formula & space group & theory & remark & ΔE$_f$ [eV per atom] & expt. \\
\hline
AlIn2Ga2As5 & Cm & DFT-PBEsol & - & -0.28 & - \\
Ir$_5$Re & Cmmm, No. 65 & PET-OMAD-S (machine-learned potential) & - & -0.10 & - \\
YCuInGa4 & P4/mmm & MS2 & doubtful: it includes the strain energy of another functional's geometry & -0.34 & - \\
CuAl3 & P4/nmm & DFT-HSE06 & doubtful: it includes the strain energy of another functional's geometry & -0.07 & - \\
AgAuIn$_2$ & I4mm, No. 107 & optB88-vdW & doubtful: it includes the strain energy of another functional's geometry & -0.03 & - \\
As$_4$Ge$_2$K$_3$Rb & Cm, No. 8 & DFT-r2SCAN & - & -0.52 & - \\
C$_5$Zr$_6$ & C2/m, No. 12 & DFT-r2SCAN & - & -1.03 & - \\
orthorhombic magnesium silicon nitride & - & optB88-vdW & doubtful: it includes the strain energy of another functional's geometry & -1.38 & - \\
niobium gallium carbide & R3m, No. 160 & r2SCAN+SOC & - & -0.63 & - \\
In2O3 & R3m & DFT (LDA) & doubtful: it includes the strain energy of another functional's geometry & -1.79 & In2O3 (bixbyite, Ia-3): formation enthalpy -926 kJ/mol \\
BaBiO$_6$SnTa & Cm, No. 8 & DFT-PBEsol & - & -2.20 & - \\
LiYTe2 & P3m1 & DFT-PBEsol & - & -1.28 & - \\